{"compound": "tetragonal Al5P2As3", "space_group": "I-4m2", "method": "MGGAC", "hole mass (harmonic mean over directions) [m_e]": 0.372}
{"compound": "monoclinic Ag2Sc2S3Se", "space_group": "C2", "method": "GGA-PBEsol", "hole mass (harmonic mean over directions) [m_e]": 1.139, "shear modulus (Hill average) [GPa]": 8.13, "Young's modulus (Hill average) [GPa]": 23.36, "Poisson's ratio (Hill average)": 0.437, "longitudinal speed of sound in a polycrystal [km/s]": 4.167}
{"compound": "Li2SrSe2", "space_group": "P-3m1", "method": "WC", "hole mass (harmonic mean over directions) [m_e]": 0.501}
{"compound": "BaSr3S4", "space_group": "P4/mmm", "method": "GGA-PBEsol", "hole mass (harmonic mean over directions) [m_e]": 0.512, "shear modulus (Hill average) [GPa]": 31.49, "Young's modulus (Hill average) [GPa]": 78.34, "elastic constant C11 [GPa]": 90.33, "elastic constant C12 [GPa]": 44.42}
{"compound": "tetragonal Cd2HgZnSe4 (cadmium mercury zinc selenide)", "space_group": "P-4m2", "method": "r²SCAN", "hole mass (harmonic mean over directions) [m_e]": 0.171}
{"compound": "monoclinic MgPb4Te3SSe", "space_group": "Cm", "method": "GGA-PBEsol", "hole mass (harmonic mean over directions) [m_e]": 0.147, "shear modulus (Hill average) [GPa]": 24.42, "Young's modulus (Hill average) [GPa]": 62.64, "highest zone-centre vibration of the computed cell [cm⁻¹]": 193.6, "energy of mixing from MgPb4S4Se and MgPb4Te4Se in the C2/m structure [meV/atom]": 17.81, "Poisson's ratio (Hill average)": 0.282}
{"compound": "cubic LiCuS (lithium copper sulfide)", "space_group": "F-43m", "method": "mBJ", "hole mass (harmonic mean over directions) [m_e]": 0.833}
{"compound": "rhombohedral RbNaO (rubidium sodium oxide)", "space_group": "R-3m", "method": "HSE", "remark": "doubtful", "hole mass (harmonic mean over directions) [m_e]": 8.955}
{"compound": "monoclinic BaSrHf3O8 (barium strontium hafnium oxide)", "space_group": "Cm", "method": "vdW-DF-cx", "remark": "doubtful", "hole mass (harmonic mean over directions) [m_e]": 3.395}
{"compound": "triclinic Zn2GeSiSb3As", "space_group": "P1", "method": "r²SCAN", "hole mass (harmonic mean over directions) [m_e]": 0.092, "highest zone-centre vibration of the computed cell [cm⁻¹]": 352.3, "energy of mixing from Zn2GeSiAs4 and Zn2GeSiSb4 in the I-4 structure [meV/atom]": 14.93}
{"compound": "cubic Mg2FeH6 (magnesium iron hydride)", "space_group": "Fm-3m", "system": "under an applied pressure of 10 GPa", "method": "r²SCAN", "remark": "doubtful", "hole mass (harmonic mean over directions) [m_e]": 7.069}
{"compound": "tetragonal Cs2HfCl4Br2", "space_group": "I4/mmm", "method": "GGA-PBEsol", "remark": "doubtful", "hole mass (harmonic mean over directions) [m_e]": 1.421}
{"compound": "monoclinic Ba3Sr3S2Se4", "space_group": "Cm", "method": "LDA", "hole mass (harmonic mean over directions) [m_e]": 0.481}
{"compound": "monoclinic Li2ZnBr3Cl", "space_group": "Cm", "method": "GGA-PBEsol", "remark": "doubtful", "hole mass (harmonic mean over directions) [m_e]": 1.693}
{"compound": "cubic MgSiF6 (magnesium fluorosilicate)", "space_group": "Fm-3m", "method": "optB88-vdW", "remark": "doubtful", "hole mass (harmonic mean over directions) [m_e]": 2.922}
{"compound": "hexagonal NaCaAt3", "space_group": "P6_3/mmc", "method": "HLE17", "hole mass (harmonic mean over directions) [m_e]": 1.157}